First-principles data

LDA gives the neutral Ga vacancy in tetragonal Ti5GaSi2 (#140) (32-atom cell, from the pure elements) (remark: doubtful: it includes the strain energy of another functional's geometry) a formation energy of 4.10 eV.
r2SCAN+SOC gives As incorporated on the Bi sublattice (site 3 of 3) in monoclinic Y4SbBi3 (#13) (1 in 12) (remark: doubtful) a density of states within about 0.4 eV of the Fermi level of 0.138 states/eV per atom.
HSEsol gives the (001) surface of orthorhombic Ag2PO4 (#70) (11.8 Å film) a theoretical band gap of 0.00 eV.
GGA-PBEsol predicts that tetragonal Nb3Ru4Cu (#139) has a volume of 14.8 Å³/atom.
r²SCAN gives cubic Ti4CuTe8 (#216) a lattice constant a of 11.23 Å, a density of 5.986 g/cm³, a mean distance to the nearest neighbour of 2.667 Å and a mean distance from Ti to its 6 nearest neighbours of 2.791 Å.
PET-OMAD-S (machine-learned potential) gives the (010) surface of orthorhombic SrSn2Se3 (#26) (11.0 Å film) a surface energy of 0.39 J/m2.
HSE predicts that the neutral K vacancy in tetragonal KMgCl3 (potassium magnesium chloride) (#127) (40-atom cell) has a theoretical widest gap near the Fermi level of 5.948 eV and a theoretical gap between filled and empty levels of 0.000 eV.
LDA gives tetragonal CaRu2BSnSi (#99) a volume of 15.9 Å³/atom.